* trigonal Cu1 Ga1 Se2 (P3m1), tin on the gallium site (Sn_Ga), 1/9 substitution: DFT (PBEsol) substitution energy E_sub 0.64 eV
* orthorhombic Br1 In1 (Cmcm), tellurium on the bromine site (Te_Br), 1/12 substitution: DFT-LDA (remark: doubtful: it includes the strain energy of another functional's geometry) substitution energy E_sub 1.36 eV
* galena (PbS), selenium on the sulfur site (Se_S), 1/16 substitution: r2SCAN meta-GGA substitution energy E_sub 0.04 eV
* CuAl2-type Zr2Ni, titanium on the zirconium site (Ti_Zr), 1/16 substitution: DFT (PBE) substitution energy E_sub 0.24 eV
* 2H-SnS2 (P-3m1), antimony on the tin site (Sb_Sn), -1.2% biaxial strain in the (0001) plane, 1/9 doping: DFT (PBE) (remark: doubtful: it includes the strain energy of another functional's geometry) substitution energy E_sub 1.06 eV
* monoclinic Ba3 O16 P4 Sr3 (C2/m), fluorine on the oxygen site (F_O) (site 1 of 6), 1/16 substitution: DFT (PBE) (remark: doubtful: it includes the strain energy of another functional's geometry) substitution energy E_sub 2.24 eV
* trigonal S1 Sn1 Te1 (P3m1), nitrogen on the sulfur site (N_S) (site 1 of 2), 1/8 substitution: PBE+D3(BJ) substitution energy E_sub 2.53 eV
* orthorhombic Al3 Ga3 P4 Sb2 (Pmm2), tin on the antimony site (Sn_Sb) (next to 4 Ga), 1/4 substitution: DFT (PBEsol) substitution energy E_sub 0.62 eV
* Si2GeN4 (P21/m), S substituting for N (site 2 of 4), 1 in 16: RPBE (remark: doubtful: it includes the strain energy of another functional's geometry) substitution energy E_sub 4.13 eV
* rhombohedral Ga1 In1 O6 Sc2 (R3), tin on the gallium site (Sn_Ga), 1/4 substitution: SCAN (remark: doubtful: it includes the strain energy of another functional's geometry) substitution energy E_sub 2.45 eV
* trigonal C1 N2 Nb2 W1 (P3m1), oxygen on the nitrogen site (O_N) (next to 6 Nb), 1/8 substitution: DFT (PBE) (remark: doubtful: it includes the strain energy of another functional's geometry) substitution energy E_sub -1.32 eV
* monoclinic As4 Ge2 Sr3 (P21/c), selenium on the arsenic site (Se_As) (site 2 of 4), 1/16 substitution: DFT (PBEsol) substitution energy E_sub -0.81 eV
* cuprostibite (Cu2Sb), lead on the antimony site (Pb_Sb), 1/8 substitution: AM05 (remark: doubtful: it includes the strain energy of another functional's geometry) substitution energy E_sub 0.51 eV
* rhombohedral Al1 Ga2 In1 O6 (R3), mercury on the aluminum site (Hg_Al), 1/4 substitution: PBEsol+D3 (remark: doubtful: it includes the strain energy of another functional's geometry) substitution energy E_sub 8.87 eV
* hexagonal ordered Ta0.5Nb0.5C (P-6m2), hafnium on the niobium site (Hf_Nb), 1/8 substitution: vdW-DF (remark: doubtful: it includes the strain energy of another functional's geometry) substitution energy E_sub -0.56 eV
* CaF2-type CoSi2, zinc on the silicon site (Zn_Si), 1/16 substitution: DFT (PBE) (remark: doubtful: it includes the strain energy of another functional's geometry) substitution energy E_sub 1.24 eV
* rhombohedral Mn1 S1 (R-3m), antimony on the manganese site (Sb_Mn), 1/14 substitution: SCAN (remark: doubtful: it includes the strain energy of another functional's geometry) substitution energy E_sub 3.67 eV
* stannite Cu2ZnSnS4, gallium on the tin site (Ga_Sn), 1/4 substitution: PBEsol+D3 (remark: doubtful: it includes the strain energy of another functional's geometry) substitution energy E_sub -0.75 eV
* trigonal ordered GaSe0.75S0.25 (P3m1), zinc on the gallium site (Zn_Ga) (site 1 of 4), 1/16 substitution: SevenNet-l3i5+D3(BJ) (machine-learned potential) substitution energy E_sub 0.70 eV
* trigonal ordered MoS1.5Se0.5 (P3m1), arsenic on the sulfur site (As_S) (site 1 of 3), 1/12 substitution: PBE+D3(BJ) substitution energy E_sub 1.85 eV
* tetragonal Ni2 Si2 Y1 (I4/mmm), antimony on the silicon site (Sb_Si), 1/10 substitution: PET-MAD-S 1.6 (machine-learned potential) substitution energy E_sub 0.81 eV
* monoclinic Al3 Zr1 (C2/m), tantalum on the zirconium site (Ta_Zr), 1/8 substitution: SevenNet-0 (machine-learned potential) substitution energy E_sub 0.59 eV
* monoclinic Pb3 S5 Sn2 (C2/m), antimony on the sulfur site (Sb_S) (site 1 of 3), 1/15 substitution: DFT (PBEsol) (remark: doubtful: the k-mesh, or the interpolation on it, may be too coarse) substitution energy E_sub 1.50 eV
* cubic ordered Al0.75In0.25Sb (P-43m), arsenic on the antimony site (As_Sb), 1/16 substitution: DFT (PBEsol) (remark: doubtful) substitution energy E_sub -0.40 eV
* HfTaSe3Te (Pm), S substituting for Se (site 4 of 6), 1 in 12: MACE-MPA-0 (machine-learned potential) (remark: doubtful: it includes the strain energy of another functional's geometry) substitution energy E_sub -0.40 eV
* rhombohedral Li2 Nb1 O6 Ta1 (R3), hafnium on the tantalum site (Hf_Ta), 1/4 substitution: DFT (PBEsol) (remark: doubtful) substitution energy E_sub 1.09 eV
* zinc-blende GaAs (F-43m), aluminum on the gallium site (Al_Ga), 1/16 substitution: DFT-LDA (remark: doubtful: it includes the strain energy of another functional's geometry) substitution energy E_sub -0.34 eV
* calcite-type GaBO3, silicon on the boron site (Si_B), 1/8 substitution: SevenNet-l3i5 (machine-learned potential) substitution energy E_sub 1.44 eV
* trigonal ordered MoSe0.5Te1.5 (P3m1), bismuth on the tellurium site (Bi_Te) (site 3 of 3), 1/12 substitution: PET-OMat-S (machine-learned potential) (remark: doubtful: it includes the strain energy of another functional's geometry) substitution energy E_sub 1.16 eV
* tetragonal LaC2 (I4/mmm), Ba substituting for La, 1 in 8: DFT (PBE) substitution energy E_sub 1.30 eV
* tetragonal ordered In0.5Al0.5P (P-4m2), silicon on the aluminum site (Si_Al), 1/8 substitution: DFT (PBE) (remark: doubtful) substitution energy E_sub 2.05 eV
* rutile TiO2 (P42/mnm), N substituting for O, 1 in 16: DFT (PBEsol) substitution energy E_sub 4.98 eV